When Cs2RuPbH6 [Fm-3m] is calculated with r²SCAN, the formation energy is 0.01 eV/atom.
When FeAsO4 [P2_1/c] is calculated with r²SCAN+U, the formation energy is -1.52 eV/atom.